{"formula": "KRb3Pd2O4", "sg": "Cm, no. 8", "xc": "DFT (PBEsol)", "remark": "doubtful", "hole mass (harmonic mean over directions) [m_e]": 1.705}
{"formula": "Cu2InScSe3S", "sg": "P1, no. 1", "xc": "DFT (PBEsol)", "hole mass (harmonic mean over directions) [m_e]": 1.658, "shear modulus (Hill average) [GPa]": 14.86, "Young's modulus (Hill average) [GPa]": 41.46, "Poisson's ratio (Hill average)": 0.395, "longitudinal speed of sound in a polycrystal [km/s]": 4.125}
{"formula": "Cd2BeSSe2", "sg": "P3m1, no. 156", "xc": "HLE17", "hole mass (harmonic mean over directions) [m_e]": 0.501}
{"formula": "Ga2Al3P3As2", "sg": "R3m, no. 160", "xc": "r2SCAN+rVV10", "hole mass (harmonic mean over directions) [m_e]": 0.271}
{"formula": "In2GaAlSb4", "sg": "I-4, no. 82", "xc": "DFT-LDA", "remark": "doubtful: the gap is so narrow that the bands may be inverted", "hole mass (harmonic mean over directions) [m_e]": 0.049}
{"formula": "MgZn2S2Te", "sg": "Imm2, no. 44", "xc": "MVS", "hole mass (harmonic mean over directions) [m_e]": 0.616}
{"formula": "TiSi3C4", "sg": "P3m1, no. 156", "xc": "DFT (r2SCAN)", "hole mass (harmonic mean over directions) [m_e]": 0.700}
{"formula": "AgLaF4", "sg": "P4/mmm, no. 123", "xc": "DFT-LDA", "remark": "doubtful", "hole mass (harmonic mean over directions) [m_e]": 5.317}
{"formula": "K3InBr4", "sg": "I4/mmm, no. 139", "xc": "r2SCAN+SOC", "hole mass (harmonic mean over directions) [m_e]": 0.427}
{"formula": "Cs4BeAs2", "sg": "R-3m, no. 166", "xc": "BEEF-vdW", "hole mass (harmonic mean over directions) [m_e]": 1.372}
{"formula": "MgCd6Se6Te", "sg": "R3m, no. 160", "xc": "DFT-LDA", "hole mass (harmonic mean over directions) [m_e]": 0.248}
{"formula": "Cd2GeSe4", "sg": "I-42m, no. 121", "xc": "r2SCAN+D3(BJ)-ATM", "hole mass (harmonic mean over directions) [m_e]": 0.761}
{"formula": "HfSn2SSe5", "sg": "P3m1", "xc": "DFT (r2SCAN)", "hole mass (harmonic mean over directions) [m_e]": 0.556}
{"formula": "In2SSe2", "sg": "I4_1md, no. 109", "xc": "N12", "hole mass (harmonic mean over directions) [m_e]": 0.519}
{"formula": "In3AlP3Sb", "sg": "R3m, no. 160", "xc": "DFT (PBEsol)", "hole mass (harmonic mean over directions) [m_e]": 0.145, "shear modulus (Hill average) [GPa]": 30.34, "Young's modulus (Hill average) [GPa]": 78.43, "elastic constant C11 [GPa]": 108.0, "elastic constant C12 [GPa]": 41.68, "elastic constant C13 [GPa]": 37.38}
{"formula": "CdHgZn2Te4", "sg": "P-4m2, no. 115", "xc": "DFT (r2SCAN)", "hole mass (harmonic mean over directions) [m_e]": 0.166}
{"formula": "K2YbCl4", "sg": "I4/mmm, no. 139", "xc": "hybrid DFT (HSE06)", "remark": "doubtful", "hole mass (harmonic mean over directions) [m_e]": 9.290}
{"formula": "LiAuP2", "sg": "C2/m, no. 12", "xc": "TASK", "hole mass (harmonic mean over directions) [m_e]": 0.283}
{"formula": "Ba2AlGa3O8", "sg": "P1, no. 1", "xc": "hybrid DFT (HSE06)", "remark": "doubtful", "hole mass (harmonic mean over directions) [m_e]": 3.898}
{"formula": "AgScSe2", "sg": "I-42d, no. 122", "xc": "DFT (r2SCAN)", "remark": "doubtful", "hole mass (harmonic mean over directions) [m_e]": 1.425}
{"formula": "CdHg2ZnTe3S", "sg": "Cm, no. 8", "xc": "DFT (r2SCAN)", "remark": "doubtful: the gap is so narrow that the bands may be inverted", "hole mass (harmonic mean over directions) [m_e]": 0.092}
{"formula": "Mg5Se2Te3", "sg": "R3m", "xc": "PBEsol+D3(BJ)", "hole mass (harmonic mean over directions) [m_e]": 0.501}
{"formula": "MgAl2Se4", "sg": "Cccm, no. 66", "xc": "TPSS", "remark": "doubtful", "hole mass (harmonic mean over directions) [m_e]": 0.542}
{"formula": "CdZnGa4O8", "sg": "R3m", "xc": "DFT-LDA", "remark": "doubtful", "hole mass (harmonic mean over directions) [m_e]": 2.283}
{"formula": "Ba3Lu2O6", "sg": "I4/mmm", "xc": "DFT (r2SCAN)", "hole mass (harmonic mean over directions) [m_e]": 1.550}
{"formula": "LiNaMoSe4", "sg": "I-4", "xc": "TASK", "hole mass (harmonic mean over directions) [m_e]": 1.822}
{"formula": "AuBiO2", "sg": "C2/m, no. 12", "xc": "DFT (r2SCAN)", "remark": "doubtful", "hole mass (harmonic mean over directions) [m_e]": 1.570}
{"formula": "InTaF6", "sg": "R-3m, no. 166", "xc": "TASK", "hole mass (harmonic mean over directions) [m_e]": 1.698}
{"formula": "AgZnSbO4", "sg": "I-4", "xc": "DFT (PBEsol)", "remark": "doubtful: the gap is so narrow that the bands may be inverted", "hole mass (harmonic mean over directions) [m_e]": 3.144}
{"formula": "Ba2GaSbO6", "sg": "Fm-3m, no. 225", "xc": "HISS+SOC", "remark": "doubtful", "hole mass (harmonic mean over directions) [m_e]": 1.030}
{"formula": "SrPb3O4", "sg": "I4mm", "xc": "hybrid DFT (HSE06)", "remark": "doubtful", "hole mass (harmonic mean over directions) [m_e]": 2.104}
{"formula": "CsPdO6Br", "sg": "P312, no. 149", "xc": "MN12-L", "remark": "doubtful", "hole mass (harmonic mean over directions) [m_e]": 3.995}